Relaxed structures from a DFT study of Mo on Y's site in YAl3N4 (Cm)

They can include metastable forms and reference structures, such as a clean host or a free molecule. Learned potentials proposed many of the starting structures, and made any amorphous part.

A periodic cell (Al27MoN36Y8, charge -1, net moment 2 μB), relaxed in DD-RSH-CAM with forces of up to 0.20 eV/Å left:
72
Lattice="0 -9.8123 0 9.1326 0 5.0285 -8.6343 -4.9061 5.0669" pbc="T T T"
N 0.136 -4.909 1.243
N 0.152 -8.408 1.339
N 0.143 -1.428 1.34
Al 1.812 -4.907 2.044
Al 1.836 -8.253 2.081
Al 1.82 -1.56 2.08
Al -1.309 -11.385 2.439
Al -1.308 -8.245 2.441
Al -1.302 -4.906 2.395
N 4.744 -8.185 3.442
N -1.183 -6.561 3.387
N 4.7 -4.904 3.437
N -1.19 -3.256 3.391
N 4.736 -1.627 3.449
N -1.24 -9.813 3.518
N 1.291 -4.907 3.93
N 1.308 -11.436 3.972
N -4.636 -9.811 3.974
N 1.312 -8.184 3.969
N -4.618 -6.54 3.984
N -4.628 -3.276 3.989
Al 6.371 -8.173 4.446
Al 0.41 -6.548 4.438
Al 0.407 -3.262 4.435
Al -5.534 -11.449 4.48
Al 0.399 -9.811 4.489
Al -5.53 -8.174 4.481
Al -5.521 -4.913 4.519
Al 6.341 -4.902 4.451
Al 6.359 -1.642 4.463
Y 3.243 -8.175 5.045
Y -2.664 -6.54 5.027
Y -2.672 -3.274 5.027
Y -2.737 -9.806 5.088
Y -8.615 -8.021 5.076
Y 3.2 -4.902 5.052
Y 3.232 -1.639 5.056
N -2.577 -11.464 6.393
N 3.348 -9.808 6.379
N -2.575 -8.155 6.4
N 3.342 -6.536 6.398
N -2.547 -4.906 6.375
N 3.326 -3.279 6.41
N -5.842 -11.47 6.529
N 0.094 -9.808 6.521
N -5.844 -8.156 6.525
N 6.025 -8.184 6.505
N 0.097 -6.543 6.487
N -5.751 -4.908 6.55
N 6.009 -4.905 6.503
N 0.088 -3.261 6.471
N 6.014 -1.631 6.511
Al -0.87 -11.445 7.145
Al 5.051 -9.811 7.129
Al 5.056 -6.536 7.133
Al -0.837 -4.894 7.132
Al 5.043 -3.277 7.138
Al -0.869 -8.175 7.153
Al 1.821 -13.073 7.541
Al -4.045 -11.459 7.517
Al 1.876 -9.807 7.516
Al -4.049 -8.161 7.518
Al 1.851 -6.561 7.518
Al -4.01 -4.909 7.509
N 2.008 -11.422 8.481
N 2.007 -8.189 8.484
N 1.975 -4.917 8.506
N -1.427 -11.428 9.008
N -1.421 -8.184 9.017
N -1.393 -4.918 8.987
Mo 0.465 -4.852 9.84
Y 0.512 -11.607 10.086

A periodic cell (Al27MoN36Y8, charge -2, net moment 1 μB), relaxed in DD-RSH-CAM with forces of up to 0.13 eV/Å left:
72
Lattice="0 -9.8123 0 9.1326 0 5.0285 -8.6343 -4.9061 5.0669" pbc="T T T"
N 0.141 -4.91 1.238
N 0.141 -8.403 1.306
N 0.148 -1.411 1.306
N 2.978 -9.81 1.72
Al 1.846 -8.258 2.068
Al 1.817 -4.906 2.056
Al 1.852 -1.552 2.07
Al -1.331 -11.373 2.404
Al -1.335 -8.252 2.405
Al -1.326 -4.908 2.376
N -1.203 -6.559 3.344
N -1.198 -3.253 3.342
N -1.244 -9.814 3.497
N 4.779 -8.147 3.492
N 4.69 -4.909 3.474
N 4.778 -1.669 3.492
N -4.706 -9.805 3.945
N 1.303 -8.189 3.935
N 1.281 -4.904 3.934
N 1.306 -1.617 3.936
N 7.254 -9.808 4.027
N -4.578 -6.514 4.033
N -4.567 -3.281 4.035
Al 0.385 -6.58 4.397
Al 0.389 -3.229 4.397
Al -5.544 -11.493 4.453
Al 0.389 -9.81 4.473
Al 6.395 -8.199 4.493
Al -5.547 -8.122 4.454
Al 6.343 -4.904 4.472
Al 6.396 -1.606 4.493
Mo -8.208 -4.912 4.845
Al -5.552 -4.896 4.757
Y -2.795 -9.815 5.029
Y 3.231 -8.152 5.026
Y 3.232 -1.659 5.03
Y -8.584 -11.592 5.066
Y -8.586 -8.038 5.068
Y -2.593 -6.537 5.091
Y 3.187 -4.904 5.087
Y -2.584 -3.279 5.094
N 0.001 -12.934 6.334
N 3.332 -9.81 6.337
N 0 -6.692 6.332
N -2.62 -11.417 6.401
N -2.622 -8.211 6.398
N 3.313 -6.54 6.435
N 3.318 -3.272 6.44
N -5.859 -11.464 6.529
N 0.082 -9.811 6.503
N -5.859 -8.159 6.529
N 5.996 -8.175 6.532
N -2.472 -4.91 6.453
N 5.994 -4.903 6.501
N 5.999 -1.629 6.532
Al -0.9 -11.404 7.117
Al 5.024 -9.808 7.116
Al -0.902 -8.22 7.116
Al 5.038 -6.529 7.184
Al 5.044 -3.274 7.187
Al -0.684 -4.906 7.252
Al 1.716 -13.023 7.397
Al 1.71 -6.607 7.39
Al -4.056 -11.452 7.537
Al 1.858 -9.812 7.477
Al -4.056 -8.177 7.538
Al -3.91 -4.908 7.617
N 1.165 -4.909 7.947
N 1.978 -11.436 8.434
N 1.975 -8.188 8.435
N -1.389 -11.432 9.019
N -1.391 -8.186 9.018

A periodic cell (Al27MoN36Y8, charge -3), relaxed in DD-RSH-CAM with forces of up to 0.25 eV/Å left:
72
Lattice="0 -9.8123 0 9.1326 0 5.0285 -8.6343 -4.9061 5.0669" pbc="T T T"
N 0.134 -4.905 1.209
N 0.141 -8.415 1.334
N 0.141 -1.39 1.328
N 2.995 -9.811 1.752
Al 1.796 -4.904 2.039
Al 1.828 -8.282 2.064
Al 1.826 -1.525 2.061
Al -1.317 -11.368 2.407
Al -1.319 -8.255 2.411
Al -1.312 -4.906 2.36
N -1.204 -6.553 3.347
N -1.202 -3.255 3.346
N -1.254 -9.813 3.519
N 4.786 -8.141 3.498
N 4.68 -4.91 3.49
N 4.781 -1.681 3.499
N -4.684 -9.805 3.938
N 1.277 -4.903 3.932
N -4.553 -13.078 4.034
N 7.221 -9.814 4.003
N 1.301 -8.19 3.954
N -4.557 -6.535 4.032
N 1.302 -1.615 3.952
Al -5.536 -11.487 4.45
Al 0.381 -6.58 4.401
Al 0.382 -3.226 4.4
Al 0.384 -9.81 4.482
Al 6.404 -8.195 4.492
Al -5.539 -8.129 4.45
Al 6.352 -4.906 4.481
Al 6.402 -1.618 4.492
Al -5.592 -4.903 4.775
Y -8.557 -11.654 5.049
Y -2.797 -9.816 5.045
Y 3.234 -8.148 5.025
Y -8.555 -7.965 5.05
Y 3.231 -1.663 5.028
Y -2.59 -6.539 5.093
Y 3.171 -4.904 5.11
Y -2.586 -3.281 5.095
N -0.016 -12.932 6.333
N 3.345 -9.81 6.32
N -0.014 -6.697 6.332
N -2.628 -11.42 6.412
N -2.629 -8.211 6.412
N -5.858 -11.463 6.529
N 0.076 -9.813 6.507
N -5.86 -8.158 6.527
N 6.004 -8.177 6.53
N 3.313 -6.544 6.45
N -2.481 -4.912 6.45
N 5.991 -4.902 6.503
N 3.315 -3.267 6.454
N 6.004 -1.629 6.529
Al -0.907 -11.407 7.126
Al 5.035 -9.809 7.11
Al -0.908 -8.219 7.127
Al 5.044 -6.534 7.188
Al -0.705 -4.907 7.233
Al 5.046 -3.271 7.192
Al 1.72 -12.992 7.444
Al 1.717 -6.638 7.438
Al -4.069 -11.452 7.543
Al 1.866 -9.814 7.468
Al -4.071 -8.18 7.543
Al -3.905 -4.911 7.631
N 1.181 -4.909 7.878
N 2.008 -11.399 8.422
N 2.006 -8.228 8.42
N -1.389 -11.431 9.022
N -1.389 -8.192 9.024
Mo 0.903 -4.889 9.706

A periodic cell (Al27MoN36Y8, charge -1), relaxed in DD-RSH-CAM:
72
Lattice="0 -9.8123 0 9.1326 0 5.0285 -8.6343 -4.9061 5.0669" pbc="T T T"
Y 0.004 -6.738 0.04
Y 0.001 -3.068 0.037
N 0.128 -4.905 1.241
N 0.172 -8.432 1.385
N 0.168 -1.384 1.395
Al 1.806 -4.904 2.045
Al 1.844 -8.265 2.107
Al 1.844 -1.547 2.108
Al -1.299 -4.908 2.408
Al -1.306 -11.382 2.468
Al -1.302 -8.25 2.463
N -1.183 -6.562 3.4
N 4.706 -4.91 3.436
N -1.186 -3.257 3.405
N -1.248 -9.814 3.547
N 4.755 -8.189 3.457
N 4.758 -1.628 3.458
N 1.282 -4.905 3.93
N 1.322 -11.436 3.999
N -4.659 -9.809 3.987
N 1.323 -8.188 3.998
N -4.671 -6.519 3.989
N -4.671 -3.287 3.991
Al 6.399 -8.165 4.444
Al 0.414 -6.555 4.448
Al 0.414 -3.256 4.45
Al 6.406 -1.645 4.445
Al -5.555 -11.451 4.495
Al 0.4 -9.812 4.512
Al -5.556 -8.169 4.496
Al -5.598 -4.904 4.549
Al 6.345 -4.907 4.452
Y -2.7 -6.547 5.013
Y 3.196 -4.908 5.038
Y -2.702 -3.266 5.015
Y -2.755 -9.815 5.105
Y 3.253 -8.173 5.068
Y 3.255 -1.637 5.067
N -2.549 -4.908 6.349
N -2.577 -11.478 6.403
N 3.339 -9.812 6.406
N -2.579 -8.149 6.399
N 3.322 -6.522 6.413
N 3.323 -3.29 6.41
N -5.845 -11.469 6.535
N 0.089 -9.811 6.534
N -5.844 -8.152 6.538
N 6.02 -8.185 6.521
N 0.098 -6.546 6.477
N 6.008 -4.905 6.519
N 0.102 -3.264 6.479
N 6.021 -1.627 6.524
N -5.73 -4.906 6.577
Al 5.045 -9.811 7.148
Al 5.036 -6.526 7.142
Al -0.834 -4.904 7.06
Al 5.037 -3.283 7.143
Al -0.87 -11.445 7.152
Al -0.871 -8.179 7.151
Al -4.046 -11.47 7.528
Al 1.856 -9.814 7.535
Al -4.043 -8.159 7.529
Al 1.832 -6.553 7.537
Al -3.991 -4.909 7.519
Al 1.834 -3.26 7.533
N 1.976 -11.444 8.502
N 1.976 -8.184 8.502
N 1.841 -4.903 8.55
N -1.394 -4.901 8.912
N -1.416 -11.422 9.011
N -1.419 -8.205 9.007
Mo 0.296 -4.921 9.918

A periodic cell (Al27MoN36Y8, charge -1, net moment 2 μB), relaxed in DD-RSH-CAM with forces of up to 0.14 eV/Å left:
72
Lattice="0 -9.8123 0 9.1326 0 5.0285 -8.6343 -4.9061 5.0669" pbc="T T T"
Y 0.011 -6.696 0.017
N 0.128 -4.899 1.252
N 0.135 -8.383 1.354
N 0.143 -1.407 1.357
Al 1.814 -8.249 2.091
Al 1.804 -4.904 2.055
Al 1.828 -1.556 2.094
Al -1.309 -4.903 2.406
Al -1.317 -11.373 2.457
Al -1.316 -8.241 2.452
N -1.196 -6.553 3.399
N 4.691 -4.91 3.442
N -1.189 -3.248 3.398
N -1.248 -9.808 3.536
N 4.734 -8.19 3.457
N 4.738 -1.626 3.454
N 1.281 -4.904 3.94
N 1.305 -11.436 3.981
N -4.645 -9.809 3.985
N 1.306 -8.189 3.983
N -4.638 -6.53 3.993
N -4.63 -3.272 3.989
Al 0.403 -6.552 4.445
Al -5.538 -11.449 4.49
Al 0.393 -9.811 4.505
Al -5.54 -8.172 4.489
Al 6.36 -8.176 4.467
Al -5.532 -4.899 4.529
Al 6.327 -4.909 4.461
Al 0.405 -3.26 4.451
Al 6.368 -1.636 4.455
Y -2.68 -6.548 5.035
Y -2.674 -3.272 5.036
Y -2.745 -9.818 5.101
Y 3.232 -8.172 5.066
Y -8.627 -8.011 5.068
Y 3.194 -4.912 5.061
Y 3.237 -1.641 5.06
N -2.583 -11.474 6.411
N 3.344 -9.816 6.394
N -2.584 -8.162 6.409
N 3.318 -6.535 6.421
N -2.551 -4.911 6.379
N 3.331 -3.28 6.412
N -5.853 -11.467 6.534
N 0.086 -9.816 6.537
N -5.852 -8.153 6.538
N 6.01 -8.181 6.52
N 0.082 -6.551 6.48
N 6.002 -4.905 6.517
N 0.09 -3.271 6.497
N 6.018 -1.625 6.513
N -5.757 -4.902 6.563
Al 5.048 -9.81 7.141
Al 5.038 -6.536 7.143
Al -0.845 -4.919 7.145
Al 5.047 -3.27 7.139
Al -0.877 -11.451 7.162
Al -0.877 -8.178 7.157
Al 1.838 -13.068 7.534
Al -4.058 -11.468 7.528
Al 1.87 -9.817 7.527
Al -4.056 -8.164 7.529
Al 1.816 -6.552 7.548
Al -4.012 -4.906 7.514
N 1.999 -11.435 8.494
N 1.999 -8.2 8.491
N 1.958 -4.902 8.521
N -1.429 -11.436 9.026
N -1.434 -8.194 9.021
N -1.387 -4.9 8.997
Mo 0.461 -4.957 9.874

A periodic cell (Al27MoN36Y8, charge -3, net moment 2 μB), relaxed in DD-RSH-CAM:
72
Lattice="0 -9.8123 0 9.1326 0 5.0285 -8.6343 -4.9061 5.0669" pbc="T T T"
N 0.142 -4.906 1.24
N 0.113 -8.365 1.336
N 0.111 -1.443 1.336
N 3.017 -9.811 1.773
Al 1.832 -8.28 2.031
Al 1.831 -1.528 2.03
Al 1.82 -4.905 2.053
Al -1.351 -11.381 2.414
Al -1.35 -8.242 2.414
Al -1.326 -4.906 2.375
N -1.211 -6.548 3.352
N -1.21 -3.263 3.352
N -1.267 -9.811 3.509
N 4.798 -8.134 3.507
N 4.696 -4.909 3.482
N 4.795 -1.686 3.507
N -4.717 -9.806 3.932
N 1.295 -8.196 3.93
N 1.284 -4.903 3.933
N 1.294 -1.611 3.931
N 7.238 -9.813 4.038
N -4.549 -6.529 4.029
N -4.543 -3.27 4.029
Al -5.551 -11.511 4.443
Al -5.554 -8.106 4.444
Al 0.382 -6.587 4.392
Al 0.383 -3.221 4.392
Al 0.377 -9.81 4.465
Al 6.408 -8.199 4.509
Al 6.358 -4.905 4.474
Al 6.406 -1.613 4.51
Mo -8.202 -4.902 4.843
Al -5.597 -4.903 4.79
Y -2.82 -9.816 5.033
Y 3.221 -8.148 5.009
Y 3.219 -1.66 5.01
Y -8.554 -11.599 5.065
Y -8.553 -8.023 5.068
Y -2.585 -6.534 5.105
Y 3.187 -4.904 5.093
Y -2.582 -3.284 5.107
N -0.004 -12.911 6.317
N 3.332 -9.81 6.312
N -0.005 -6.715 6.316
N -2.62 -11.413 6.408
N -2.622 -8.217 6.406
N 3.324 -6.545 6.43
N 3.325 -3.265 6.432
N -5.85 -11.458 6.528
N 0.08 -9.812 6.5
N -5.852 -8.163 6.526
N 5.993 -8.177 6.535
N -2.458 -4.911 6.471
N 5.997 -4.904 6.495
N 5.991 -1.629 6.536
Al -0.895 -11.4 7.115
Al 5.015 -9.809 7.109
Al -0.896 -8.225 7.115
Al 5.045 -6.534 7.188
Al 5.046 -3.271 7.189
Al -0.677 -4.908 7.256
Al 1.719 -13.03 7.396
Al 1.718 -6.597 7.393
Al -4.056 -11.452 7.542
Al 1.859 -9.812 7.459
Al -4.058 -8.178 7.542
Al -3.884 -4.91 7.647
N 1.141 -4.907 7.891
N 1.983 -11.428 8.406
N 1.98 -8.196 8.406
N -1.375 -11.433 9.023
N -1.374 -8.19 9.023

A periodic cell (Al27MoN36Y8, charge -2, net moment 3 μB), relaxed in DD-RSH-CAM with forces of up to 0.22 eV/Å left:
72
Lattice="0 -9.8123 0 9.1326 0 5.0285 -8.6343 -4.9061 5.0669" pbc="T T T"
N 0.14 -8.372 1.297
N 0.14 -4.909 1.257
N 0.149 -1.438 1.292
N 3.011 -9.814 1.746
Al 1.848 -8.271 2.062
Al 1.821 -4.907 2.064
Al 1.853 -1.543 2.067
Al -1.328 -11.374 2.404
Al -1.334 -8.245 2.406
Al -1.335 -4.905 2.385
N -1.212 -6.557 3.343
N -1.204 -3.25 3.34
N -1.241 -9.812 3.492
N 4.794 -8.139 3.499
N 4.685 -4.907 3.473
N 4.791 -1.676 3.501
N -4.706 -9.806 3.944
N 1.301 -8.192 3.926
N 1.283 -4.907 3.94
N 1.303 -1.619 3.928
N -4.581 -6.518 4.042
N -4.564 -3.275 4.043
N 7.266 -9.811 4.053
Al 0.378 -6.585 4.391
Al 0.383 -3.228 4.392
Al -5.542 -11.491 4.46
Al 0.392 -9.812 4.467
Al 6.394 -8.195 4.508
Al -5.545 -8.126 4.461
Al 6.339 -4.906 4.464
Al 6.394 -1.615 4.508
Mo -8.264 -4.902 4.85
Al -5.539 -4.889 4.789
Y -2.795 -9.815 5.024
Y 3.228 -8.165 5.015
Y 3.228 -1.649 5.021
Y -8.587 -11.559 5.067
Y -8.592 -8.071 5.07
Y -2.591 -6.523 5.097
Y 3.188 -4.904 5.097
Y -2.578 -3.293 5.101
N -0.006 -12.913 6.317
N 3.328 -9.81 6.336
N -0.007 -6.716 6.314
N -2.62 -11.415 6.396
N -2.623 -8.213 6.392
N 3.318 -6.553 6.424
N 3.322 -3.261 6.432
N -5.855 -11.465 6.531
N 0.086 -9.812 6.502
N -5.857 -8.159 6.531
N 5.997 -8.175 6.539
N -2.452 -4.911 6.471
N 5.991 -4.904 6.497
N 6.001 -1.631 6.538
Al -0.901 -11.397 7.113
Al 5.021 -9.808 7.113
Al -0.904 -8.228 7.111
Al 5.032 -6.527 7.187
Al -0.673 -4.908 7.241
Al 5.04 -3.277 7.189
Al 1.713 -13.025 7.377
Al 1.708 -6.603 7.367
Al -4.053 -11.451 7.535
Al 1.861 -9.81 7.482
Al -4.055 -8.176 7.536
Al -3.891 -4.908 7.634
N 1.142 -4.909 7.892
N 1.978 -11.443 8.439
N 1.974 -8.176 8.441
N -1.388 -11.433 9.019
N -1.389 -8.19 9.017

A periodic cell (Al27MoN36Y8, net moment 3 μB), relaxed in DD-RSH-CAM:
72
Lattice="0 -9.8123 0 9.1326 0 5.0285 -8.6343 -4.9061 5.0669" pbc="T T T"
Y 0.016 -6.647 0.013
Y 0.018 -3.181 0.02
N 0.141 -8.368 1.341
N 0.14 -4.915 1.272
N 0.134 -1.451 1.331
Al 1.853 -8.233 2.088
Al 1.83 -4.91 2.062
Al 1.845 -1.581 2.083
Al -1.343 -11.395 2.442
Al -1.343 -8.238 2.446
Al -1.321 -4.912 2.413
N 4.753 -8.2 3.444
N -1.196 -6.564 3.393
N 4.713 -4.911 3.428
N -1.196 -3.258 3.39
N 4.752 -1.622 3.444
N -1.238 -9.817 3.498
N 1.283 -4.907 3.932
N -4.65 -9.811 3.97
N 1.309 -8.188 3.956
N -4.647 -6.529 3.974
N -4.647 -3.284 3.974
N 1.307 -1.625 3.953
Al 0.407 -6.554 4.437
Al 0.406 -3.261 4.435
Al -5.537 -11.455 4.471
Al 0.395 -9.813 4.484
Al -5.539 -8.171 4.471
Al 6.37 -8.184 4.456
Al -5.557 -4.908 4.502
Al 6.339 -4.907 4.452
Al 6.369 -1.632 4.459
Y 3.238 -8.174 5.046
Y -2.689 -6.544 5.029
Y 3.205 -4.909 5.035
Y -2.688 -3.275 5.026
Y 3.237 -1.641 5.044
Y -2.737 -9.817 5.08
N -2.574 -11.472 6.392
N 3.339 -9.814 6.38
N -2.574 -8.162 6.394
N 3.332 -6.532 6.396
N -2.54 -4.909 6.379
N 3.33 -3.283 6.395
N -5.846 -11.471 6.527
N 0.092 -9.814 6.518
N -5.85 -8.158 6.526
N 6.015 -8.185 6.5
N 0.098 -6.551 6.483
N -5.772 -4.908 6.543
N 6.013 -4.907 6.499
N 0.097 -3.264 6.48
N 6.014 -1.63 6.498
Al -0.867 -11.45 7.138
Al 5.041 -9.814 7.128
Al -0.867 -8.178 7.14
Al 5.045 -6.534 7.127
Al -0.825 -4.907 7.116
Al 5.043 -3.28 7.126
Al -4.036 -11.469 7.518
Al 1.863 -9.816 7.504
Al -4.037 -8.165 7.518
Al 1.837 -6.554 7.493
Al -4.011 -4.911 7.5
Al 1.834 -3.265 7.495
N 1.984 -11.447 8.484
N 1.98 -8.182 8.484
N 1.887 -4.909 8.509
N -1.407 -11.445 9.014
N -1.404 -8.181 9.017
N -1.295 -4.91 8.996
Mo 0.502 -4.894 10.037
